| compound | space group | case | theory | remark | result |
|---|---|---|---|---|---|
| WTi2S2Se4 | P3m1 | -1% biaxial strain in the (0001) plane | GFN1-xTB (tight binding) | doubtful: it relaxed to a cell whose proportions differ from the given one's by over 8% | volume 18 Å³/atom |
| Ni<sub>3</sub>Si<sub>4</sub> | C2/m, No. 12 | +1.2% biaxial strain in the (010) plane | r2SCAN meta-GGA | - | lattice constant a 10.90 Å; lattice constant b 3.574 Å; lattice constant c 4.688 Å; density 5.410 g/cm³; mean distance to the nearest neighbour 2.317 Å; shortest distance from Ni to its first shell of neighbours 2.295 Å |
| BiInKCs | R3m, No. 160 | at 2 GPa | HSE12s | - | calculated smallest direct gap 1.042 eV |
| InNi<sub>8</sub>Ca<sub>3</sub> | R3m, No. 160 | at 10 GPa | DFT (PBEsol) | - | density of states within about 0.4 eV of the Fermi level 0.766 states/eV per atom |
| Zn<sub>2</sub>Sn<sub>3</sub>Te<sub>5</sub> | R-3m, No. 166 | - | r2SCAN meta-GGA | - | lattice constant a 4.307 Å; lattice constant c 53.21 Å; density 6.554 g/cm³; mean distance to the nearest neighbour 3.037 Å; shortest distance from Te to its first shell of neighbours 2.937 Å; longest distance from Te to its first shell of neighbours 3.144 Å |
| Al<sub>2</sub>Ta<sub>5</sub>C<sub>3</sub> | R-3m, No. 166 | - | MS-PBEl | doubtful: it includes the strain energy of another functional's geometry | energy of formation -0.6 eV/atom |
| Hf7AlC2N2 | Pmm2 | +1.5% biaxial strain in the (001) plane | HSE06 hybrid DFT | - | calculated band gap 0.0 eV |
| ZnAg<sub>2</sub>SiS<sub>2</sub>Se<sub>2</sub> | C2, No. 5 | - | r2SCAN meta-GGA | - | hole mass (harmonic mean over directions) 1.032 m_e |
| CsNa2As | R-3m | - | HSEsol | - | calculated band gap 0.7 eV |
| SnMg<sub>2</sub>S<sub>4</sub> | I-42m, No. 121 | +3.6% biaxial strain in the (100) plane | SevenNet-0 (machine-learned potential) | - | volume 26 Å³/atom |
| GaTaHfC | P-3m1, No. 164 | - | DFT (PBEsol) | - | reflectance at 589 nm 48.74 %; refractive index at 589 nm 3.539; extinction coefficient at 589 nm 2.648; refractive index at 193 nm 2.049; extinction coefficient at 193 nm 2.174 |
| Zr<sub>3</sub>Pb<sub>4</sub>O<sub>10</sub> | I4/mmm, No. 139 | - | MACE-MPA-0 (machine-learned potential) | - | volume 15 Å³/atom |
| H6FeO3F3 | R3m | - | LDA+U | not the ground state | net moment 0.4 μB/atom |
| NbCu<sub>3</sub>Se<sub>3</sub>Te | R3m, No. 160 | - | DFT (PBEsol) | - | elastic constant C13 27.16 GPa; elastic constant C33 71.00 GPa; elastic constant C44 29.88 GPa; median energy of the optical transitions 3.658 eV; Poisson's ratio (Hill average) 0.238; longitudinal speed of sound in a polycrystal 3.517 km/s |
| Zn<sub>3</sub>TiZr<sub>2</sub> | P4/mmm, No. 123 | - | r2SCAN meta-GGA | - | density of states within about 0.2 eV of the Fermi level 0.307 states/eV per atom |
| Cu<sub>5</sub>AgNi<sub>2</sub> | C2/m, No. 12 | - | DFT (PBEsol) | - | energy of formation 0.1 eV/atom |